Calculated properties

* bismuth magnesium chromium oxide (BiMgCrO5) (P2_1/c): r2SCAN+U second-order elastic constant C46 -5.9 GPa
* Ti4NbRh3 (P4/mmm): r2SCAN (remark: elastically unstable) second-order elastic constant C11 197 GPa, second-order elastic constant C12 224 GPa, second-order elastic constant C13 132 GPa, second-order elastic constant C33 270 GPa, second-order elastic constant C44 61.9 GPa, second-order elastic constant C66 64.0 GPa
* zirconium platinum silicide (Zr3Pt4Si4) (Immm): r2SCAN second-order elastic constant C11 300 GPa, second-order elastic constant C12 140 GPa, second-order elastic constant C13 131 GPa, second-order elastic constant C22 334 GPa, second-order elastic constant C23 125 GPa, second-order elastic constant C33 361 GPa
* Cs2KCo(CN)6 (P21/c): r2SCAN second-order elastic constant C44 5.9 GPa, second-order elastic constant C55 4.3 GPa, second-order elastic constant C66 8.4 GPa, second-order elastic constant C15 0.0 GPa, second-order elastic constant C25 -0.2 GPa, second-order elastic constant C35 1.6 GPa
* lanthanum niobium nitride (LaNb2N3) (Immm): r2SCAN second-order elastic constant C44 133 GPa, second-order elastic constant C55 113 GPa, second-order elastic constant C66 109 GPa
* ZrGeAs (P4/nmm): r2SCAN second-order elastic constant C11 226 GPa, second-order elastic constant C12 67.2 GPa, second-order elastic constant C13 61.5 GPa, second-order elastic constant C33 224 GPa, second-order elastic constant C44 44.7 GPa, second-order elastic constant C66 118 GPa
* barium erbium zinc oxide (BaEr2ZnO5) (Pnma): r2SCAN second-order elastic constant C44 60.5 GPa, second-order elastic constant C55 97.9 GPa, second-order elastic constant C66 44.2 GPa
* intermetallic La4Ga3 (R-3): r2SCAN second-order elastic constant C11 75.6 GPa, second-order elastic constant C12 36.0 GPa, second-order elastic constant C13 37.3 GPa, second-order elastic constant C33 38.7 GPa, second-order elastic constant C44 11.2 GPa, second-order elastic constant C14 -4.9 GPa
* V2Te2O7F2 (P-1): r2SCAN+U+rVV10 second-order elastic constant C44 37.0 GPa, second-order elastic constant C55 56.2 GPa, second-order elastic constant C66 29.9 GPa, second-order elastic constant C14 4.3 GPa, second-order elastic constant C15 -9.1 GPa, second-order elastic constant C16 1.5 GPa
* Zr3Ru4Zn (R-3m): r2SCAN second-order elastic constant C11 304 GPa, second-order elastic constant C12 135 GPa, second-order elastic constant C13 137 GPa, second-order elastic constant C33 306 GPa, second-order elastic constant C44 77.4 GPa, second-order elastic constant C14 6.0 GPa
* C12H13F3N2O5 (P1): r2SCAN+rVV10 second-order elastic constant C24 -3.1 GPa, second-order elastic constant C25 -2.8 GPa, second-order elastic constant C26 6.9 GPa, second-order elastic constant C34 -4.6 GPa, second-order elastic constant C35 -1.6 GPa, second-order elastic constant C36 2.8 GPa
* barium chromium zirconium oxide (Ba3Cr2ZrO9) (C2): r2SCAN+U second-order elastic constant C46 14.9 GPa
* Tl2Fe(SO4)2·6H2O (P2_1/c): r2SCAN+U second-order elastic constant C46 0.3 GPa
* intermetallic Ti3MnPd4 (P4/mmm): r2SCAN (remark: elastically unstable) second-order elastic constant C11 132 GPa, second-order elastic constant C12 139 GPa, second-order elastic constant C13 120 GPa, second-order elastic constant C33 166 GPa, second-order elastic constant C44 72.7 GPa, second-order elastic constant C66 94.2 GPa
* NbP2S6 (P1): r2SCAN+rVV10 second-order elastic constant C11 76.9 GPa, second-order elastic constant C12 24.3 GPa, second-order elastic constant C13 2.3 GPa, second-order elastic constant C22 78.8 GPa, second-order elastic constant C23 3.9 GPa, second-order elastic constant C33 30.0 GPa
* chromium oxide (Cr3O5) (C2/c): r2SCAN+U second-order elastic constant C46 6.2 GPa
* Sn5Sb4As (I4/mmm): r2SCAN+rVV10 second-order elastic constant C11 106 GPa, second-order elastic constant C12 59.4 GPa, second-order elastic constant C13 21.7 GPa, second-order elastic constant C33 147 GPa, second-order elastic constant C44 22.3 GPa, second-order elastic constant C66 61.5 GPa
* intermetallic Mg2Pd3In2 (R-3m): r2SCAN second-order elastic constant C11 169 GPa, second-order elastic constant C12 86.7 GPa, second-order elastic constant C13 60.4 GPa, second-order elastic constant C33 128 GPa, second-order elastic constant C44 37.8 GPa, second-order elastic constant C14 0.8 GPa
* Al2SnO4 (Ama2): r2SCAN second-order elastic constant C11 138 GPa, second-order elastic constant C12 43.1 GPa, second-order elastic constant C13 38.2 GPa, second-order elastic constant C22 112 GPa, second-order elastic constant C23 18.6 GPa, second-order elastic constant C33 144 GPa
* C18H16CoN6O2S2 (P-1): r2SCAN+rVV10 second-order elastic constant C45 -4.5 GPa, second-order elastic constant C46 1.0 GPa, second-order elastic constant C56 -5.4 GPa
* hafnium titanium nitride (HfTi3N4) (Pm-3m): r2SCAN second-order elastic constant C11 606 GPa, second-order elastic constant C12 129 GPa, second-order elastic constant C44 163 GPa
* intermetallic ScMgAu2Zn2 (P-3m1): r2SCAN second-order elastic constant C11 188 GPa, second-order elastic constant C12 107 GPa, second-order elastic constant C13 52.1 GPa, second-order elastic constant C33 115 GPa, second-order elastic constant C44 29.1 GPa, second-order elastic constant C14 0.9 GPa
* Ta3Mo7 (C2/m): r2SCAN second-order elastic constant C46 18.7 GPa
* Zn2FeV3O11 (P-1): r2SCAN+U second-order elastic constant C24 -1.9 GPa, second-order elastic constant C25 -6.4 GPa, second-order elastic constant C26 -5.1 GPa, second-order elastic constant C34 -8.2 GPa, second-order elastic constant C35 4.5 GPa, second-order elastic constant C36 3.3 GPa